calcium nitride hydride [P-3m1, trigonal]; LAK; formation energy: -0.8 eV/atom
Mg3ZnO4 (magnesium zinc oxide) [R-3m, rhombohedral]; GGA-PBEsol; formation energy: -2.4 eV/atom
Pb3ZrTi2O9 (lead zirconium titanium oxide) [P4mm, tetragonal]; GGA-PBE (remark: doubtful: it includes the strain energy of another functional's geometry); formation energy: -2.4 eV/atom
Ga4Sb3Bi [P-4m2]; PBE+D4; formation energy: 0.0 eV/atom
CrHfF6 (chromium hafnium fluoride) [Fm-3m, cubic]; GGA-PBE; formation energy: -3.2 eV/atom
intermetallic CoPd [P-6m2, hexagonal]; GGA-PBE; formation energy: 0.1 eV/atom
intermetallic VRe3 [Cmmm, orthorhombic]; SCAN (remark: doubtful: it includes the strain energy of another functional's geometry); formation energy: -0.1 eV/atom
W2TiVS8 (tungsten titanium vanadium sulfide) [Pmm2, orthorhombic]; PBE+D3(BJ); formation energy: -1.0 eV/atom
Cr2Ti4O11 [C2/m]; PBE+U; formation energy: -3.0 eV/atom
chalcopyrite LiInSe2 [I-42d]; revPBE; formation energy: -0.9 eV/atom
niobia [I4/mmm, tetragonal]; MACE-MPA-0+D3(BJ) (machine-learned potential); formation energy: -2.5 eV/atom [lab value: Nb2O5 (phase not stated): formation enthalpy = -1899.5 kJ/mol (powder, 298.15 K)]
Sr2AlBiO6 (strontium aluminum bismuth oxide) [P4/mmm, tetragonal]; GGA-PBEsol; formation energy: -2.2 eV/atom
KAlZr2O6 [Fm-3m]; GGA-PBEsol; formation energy: -2.3 eV/atom
ZrWO5 [I4mm]; GGA-PBEsol; formation energy: -2.6 eV/atom
Rb2WCl6 (rubidium tungsten chloride) [Fm-3m, cubic]; PET-OMat-S (machine-learned potential); formation energy: -1.6 eV/atom [lab value: formation enthalpy = -1429 kJ/mol, or -1.646 eV/atom (single crystal, 298 K)]
WNiSi (tungsten nickel silicide) [Amm2, orthorhombic]; revPBE (remark: doubtful: it includes the strain energy of another functional's geometry); formation energy: -0.2 eV/atom
SiNbCN [R3m, rhombohedral]; GGA-PBE (remark: doubtful: it includes the strain energy of another functional's geometry); formation energy: -0.3 eV/atom
Be3MgO4 (beryllium magnesium oxide) [Amm2, orthorhombic]; GGA-PBE; formation energy: -2.6 eV/atom
thallium metavanadate [Pbcm, orthorhombic]; PBE+U; formation energy: -2.0 eV/atom
intermetallic CoPd2Ni [Cm, monoclinic]; SevenNet-l3i5 (machine-learned potential); formation energy: 0.0 eV/atom
Cd2SSe [R3m, rhombohedral]; r²SCAN (remark: doubtful: it includes the strain energy of another functional's geometry); formation energy: -0.8 eV/atom
intermetallic Ag2Cu2Al3 [I4mm, tetragonal]; GGA-PBEsol; formation energy: -0.1 eV/atom
Na2MnF6 (sodium manganese fluoride) [Fm-3m, cubic]; GGA-PBEsol; formation energy: -2.6 eV/atom
VMoN2 (vanadium molybdenum nitride) [Pmm2, orthorhombic]; MACE-MPA-0 (machine-learned potential); formation energy: -0.7 eV/atom
Li2MgNb2O7 (lithium magnesium niobium oxide) [I4/mmm, tetragonal]; SevenNet-l3i5+D3(BJ) (machine-learned potential); formation energy: -2.4 eV/atom
VWO4 (vanadium tungsten oxide) [Pc, monoclinic]; GGA-PBE; formation energy: -2.0 eV/atom
HfZr2TiS8 (hafnium zirconium titanium sulfide) [Pmm2, orthorhombic]; GGA-PBEsol; formation energy: -1.2 eV/atom
zirconium diphosphide [Pnma, orthorhombic]; GGA-PBEsol; formation energy: -1.1 eV/atom
Na2TaNbO6 (sodium tantalum niobium oxide) [Pm, monoclinic]; SCAN (remark: doubtful: it includes the strain energy of another functional's geometry); formation energy: -2.8 eV/atom
tetragonal SrSnO3 [I4/mcm]; PBEsol+D3(BJ); formation energy: -2.4 eV/atom
YAg3C (yttrium silver carbide) [Pm-3m, cubic]; GGA-PBEsol; formation energy: 0.5 eV/atom
Hf3NbO8 (hafnium niobium oxide) [I-42m, tetragonal]; r²SCAN; formation energy: -3.4 eV/atom